r2SCAN gives N on O's site in amorphous In-Ga-Zn oxide (In:Ga:Zn = 1:4:1) (mean over sites, Fermi level at the conduction band minimum, against ½N2 and ½O2) (remark: a learned potential made the glass; not checked against measurements, and a related check on crystals missed; a single hole may be bound too weakly) an energy of formation for charge state 0 of 4.55 eV.
r2SCAN predicts that an O vacancy near the interface of amorphous Al2O3 on amorphous InGaZn4O7 (2.2 Å into the amorphous InGaZn4O7 from interface 1, at a site bonded to 4 Zn, Fermi level at the VBM of amorphous InGaZn4O7, against O2 molecules) (remark: one site in one model; not checked against measurements) has a formation energy for a defect charge of +1 of 3.35 eV and a formation energy for a defect charge of 0 of 4.07 eV.
rev-vdW-DF2 predicts that Mo(NH2)(PF3)3 on Mo/N-terminated β-Mo2N(001) (remark: this method missed its lab check) has a formation energy relative to Mo(s), HF(g), PH3(g), NH3(g) and H2(g) of -8.86 eV.
optB88-vdW//rev-vdW-DF2 predicts that CC(O)CHCO/Ru(10-11) (remark: the same calculation in rev-vdW-DF2 missed its lab check) has a ΔEf (vs. CH4(g), H2O(g), H2(g)) of 4.09 eV.
r2SCAN+rVV10//rev-vdW-DF2 gives O atom adsorbed on Mo(110) at a C precoverage of 8.9 nm⁻² (1.12 nm² cell) (remark: the same calculation in rev-vdW-DF2 missed its lab check on clean surfaces; the surface itself rearranges; the layer has a lower arrangement that the search missed; may include a further rebuilding of the surface) a formation energy relative to H2O(g) and H2(g) of -2.21 eV and a ΔE_ads relative to the clean surface (positive = weaker adsorption) of -0.29 eV.
r2SCAN+rVV10//rev-vdW-DF2 gives CH3C(C)CH/Ir(111) (remark: the same calculation in rev-vdW-DF2 missed its lab check) a formation energy relative to CH4(g) and H2(g) of 3.47 eV.
RPBE//rev-vdW-DF2 predicts that B2/Rh(111) (remark: the same calculation in rev-vdW-DF2 missed its lab check) has a formation energy relative to BH3(g) and H2(g) of -1.94 eV.
DD-PBE0 predicts that F occupying the oxygen site in amorphous 5:1:3 In-Ga-Zn oxide (at an O site originally bonded to Zn at 1.91 Å, Zn at 1.98 Å, In at 2.29 Å, In at 2.50 Å, Fermi level at the conduction band minimum, against ½F2 and ½O2) (remark: a learned potential made the glass; not checked against measurements; one site in one model; includes a lasting rearrangement of the glass) has an energy of formation for charge state +1 of -1.62 eV.
r2SCAN+rVV10 gives an extra hydrogen atom in an interstitial position near the boundary between HfO2 (amorphous) and WS2 (monolayer) (0.4 Å into the monolayer WS2 from interface 2, bonded to 1 O at charge +1, bonded to 1 Hf at charge -1, Fermi level at the VBM of monolayer WS2, against H2 molecules) (remark: one site in one model; not checked against measurements) a formation energy for a defect charge of +1 of -1.91 eV, a formation energy for a defect charge of 0 of 1.82 eV and a formation energy for a defect charge of -1 of 2.44 eV.
r2SCAN predicts that interstitial Cl in a-InGaZnO4 cooled at a rate of 270 K ps⁻¹ (at a site where it rests at charge -1 as a chloride ion, with Cl bonded to In at 2.48 Å, In at 2.90 Å, Fermi level at the conduction band minimum, against ½Cl2) (remark: a learned potential made the glass; not checked against measurements; one site in one model) has an energy of formation for charge state -1 of -2.00 eV.
r2SCAN gives O interstitial in amorphous In-Ga-Zn-O (In:Ga:Zn = 1:1:4) (at a site where it rests at charge 0 as a peroxide ion, with O bonded to Zn at 1.94 Å, Zn at 2.02 Å, Zn at 2.26 Å, and O bonded to In at 2.11 Å, In at 2.19 Å, Fermi level at the conduction band minimum, against ½O2) (remark: a learned potential made the glass; not checked against measurements, and a related check on crystals missed; a single hole may be bound too weakly; one site in one model) an energy of formation for charge state -1 of 0.25 eV.
optB88-vdW//rev-vdW-DF2 predicts that Cp adsorbed on Al-terminated Al3Ti(110) (remark: the same calculation in rev-vdW-DF2 missed its lab check) has a formation energy relative to CH4(g) and H2(g) of 5.11 eV.
rev-vdW-DF2 gives SiBrCl* on Si-terminated Mo3Si(110) (remark: this method missed its lab check) an E_form using HCl, SiH4, HBr and H2 gases as references of -2.69 eV.
RPBE//rev-vdW-DF2 predicts that Al(Me-amd)Cl adsorbed on Al-terminated RuAl(100) (Me-amd: N,N'-dimethylacetamidinate) (remark: the same calculation in rev-vdW-DF2 missed its lab check) has a formation energy relative to Al(s), CH4(g), NH3(g), HCl(g) and H2(g) of 3.19 eV.
RPBE//rev-vdW-DF2 predicts that CH3CHCH* on Si-terminated TaSi2(10-12) (remark: the same calculation in rev-vdW-DF2 missed its lab check) has a formation energy relative to CH4(g) and H2(g) of 2.99 eV.
DD-PBE0 predicts that F on O's site in amorphous In-Ga-Zn oxide (In:Ga:Zn = 1:1:2) (at an O site originally bonded to Ga at 1.79 Å, Ga at 1.85 Å, Zn at 1.94 Å, Fermi level at the conduction band minimum, against ½F2 and ½O2) (remark: a learned potential made the glass; not checked against measurements; one site in one model) has an energy of formation for charge state +1 of -0.01 eV and an energy of formation for charge state -1 of 0.68 eV.